{"compound": "Ba3 Ni1 O9 Sn2", "space_group": "P-3m1, #164", "system": "T = 600 K", "method": "r²SCAN+U", "κ_lat (a axis) [W/mK]": 2.1, "lattice thermal conductivity κ_l in the b direction [W/mK]": 2.1, "c-axis lattice thermal conductivity [W/mK]": 1.8}